formula  case  functional  remark  result
free-standing (100) slab of polar orthorhombic (Pca21) HfO2 with 6 cation layers  bulk P ∥ c, 2×1 cell, adsorbate-free  one-shot HSE06 on r2SCAN+rVV10 orbitals and geometries  not checked against measurements  surface energy (mean of both faces) 1.53 J/m2; energy relative to the bulk monoclinic (P21/c) phase 474.1 meV per cation; energy of the crystal that it was cut from relative to the bulk monoclinic (P21/c) phase 71.9 meV per cation
a free-standing (011) film of 8 cation layers cut from antipolar orthorhombic (Pbca) ZrO2  indexed on a 10.1 × 5.3 × 5.1 Å cell, bare  PBEsol on r2SCAN+rVV10 geometries  not checked against measurements  surface energy (mean of both faces) 1.62 J/m2; energy relative to the bulk monoclinic (P21/c) phase 507.1 meV per cation; energy of the crystal that it was cut from relative to the bulk monoclinic (P21/c) phase 41.0 meV per cation; magnitude of the difference between its faces' vacuum levels 0.00 eV
a free-standing (001) film of 6 cation layers cut from polar orthorhombic (Pca21) Hf0.5Zr0.5O2  polar axis c, Hf and Zr in alternate planes, 1×2 cell, with 1 × (O²⁻ added on the positive face and O²⁻ taken off on the negative face) per 53 Å² cell  PBEsol on r2SCAN+rVV10 geometries  not checked against measurements; it may have no barrier to the lower form; only metastable  surface energy (mean of both faces) 1.83 J/m2; energy relative to the bulk monoclinic (P21/c) phase 559.3 meV per cation; vacuum level at the polarization's positive face minus that at its negative face -0.60 eV